Simulation summary

According to vdW-DF2, triclinic PtRu3W2 (#1) has a N(E) within ~0.4 eV of E_F of 0.973 states/eV per atom.

At the r²SCAN+rVV10 level, the (010) facet of monoclinic Ga4Se3Te3 (#8) (4.0 Å film) shows an E_vac − E_VBM of 5.69 eV.

According to HSE12s, the (11-20) facet of rhombohedral GaCuPdLa (#160) (4.3 Å film) has a work function Φ of 3.71 eV.

According to DFT-r2SCAN, the (110) facet of tetragonal Ir5W4Mg (#123) (7.9 Å film) has a specific surface energy of 3.28 J m⁻².

According to DFT-r2SCAN, substitutional zirconium on the lanthanum site (Zr_La) in hexagonal CuNiLa2Ge2 (#187) (1 in 8) has an a of 4.192 angstrom, a c of 8.265 angstrom, a ⟨d⟩ from the doped site to its 12 NNs of 3.090 angstrom and a relative change in volume per atom of -3.416 %.

At the DFT-PBEsol level, the (11-20) facet of hexagonal Cd2Ho (#191) (4.9 Å film) (remark: doubtful) shows a specific surface energy of 0.95 J m⁻².

At the DFT-r2SCAN level, Co substituting for Ni in Ni2GaO4 (I41/amd) (1 in 8) (remark: doubtful) shows an energy of substitution of -0.79 eV.

According to PBEsol+DMFT, Cr15Co (Pm-3m) has a maximum PM-phase persistent d-shell moment of 1.019 μ_B and a largest equal-time local magnetic moment of any d shell of 2.117 μ_B.

At the DFT-r2SCAN level, MgSc2In (Pmmm) shows a cell volume per atom of 22.7 Å^3/atom.

According to mBEEF, substitutional lanthanum on the yttrium site (La_Y) in monoclinic YBa2B2O6Cl (#11) (1 in 4) (remark: doubtful: it includes the strain energy of another functional's geometry) has an energy of substitution of 0.44 eV.

According to DFT-HSE06, a neutral selenium antisite on the silicon site (Se_Si) (next to 2 Se and 2 Si) in a sheet of Si2Se (24-atom cell) has a thickness between the outermost atoms of 7.233 angstrom, a mean radial displacement of the defect's first coordination shell (positive outward) of 0.236 angstrom and a largest displacement of a host atom of 0.449 angstrom.

At the DFT-HSE06 level, monoclinic MoTaN2 (#3) shows a cell volume per atom of 10.3 Å^3/atom.

At the N12 level, the (010) surface of TiMo8 (C2/m) (4.4 Å film) shows a N(E) within ~0.2 eV of E_F of 1.123 states/eV per atom.

At the BEEF-vdW level, monoclinic RuKO3 (#14) shows a calculated bandgap energy of 0.36 eV.

According to DFT-PBEsol, a neutral boron vacancy (V_B) in rhombohedral Eu3B2O6 (#167) (44-atom cell) has a mean radial displacement of the defect's first coordination shell (positive outward) of 0.752 angstrom and a largest displacement of a host atom of 1.522 angstrom.

According to DFT-PBEsol, hexagonal Hf4C2SiGe (#187) has a cell volume per atom of 15.3 Å^3/atom.

At the DFT-r2SCAN level, a neutral In vacancy (site 1 of 2) in In2Ga5AlP8 (P3m1) (48-atom cell, from the pure elements) shows a defect formation energy of 3.66 eV.

At the DFT-r2SCAN level, substitutional gallium on the boron site (Ga_B) in tetragonal Mn2YB2 (#139) (1 in 10) shows an energy of substitution of 0.61 eV.

At the DFT-HSE06 level, the (11-20) facet of hexagonal Ti4C2PSe (#187) (4.8 Å film) shows a work function Φ of 4.18 eV.

At the optB88-vdW level, a neutral Pd vacancy (site 1 of 4) in Ca3Pd8Au (Cm) (36-atom cell) shows a N(E) within ~0.4 eV of E_F of 0.582 states/eV per atom.

According to DFT-PBEsol, rhombohedral Sn3Ge4SeTe6 (#160) has a calculated energy gap between occupied and unoccupied states of 0.187 eV.

According to DFT-HSE06, a (101) slab of Ag3Pd4 (about 8 Å thick ({771} on the underlying cubic axes)) has a calculated bandgap energy of 0.00 eV.

According to AM05, substitutional chromium on the molybdenum site (Cr_Mo) (next to 6 Se) in a sheet of Mo2NbSe4Te2 (1 in 6) (remark: doubtful: it includes the strain energy of another functional's geometry) has an energy of substitution of 0.74 eV.

At the MACE-MPA-0+D3(BJ) (machine-learned potential) level, a sheet of ZnIn2S4 (R3m) (1 layer) shows a cleaving energy of 0.48 J m⁻².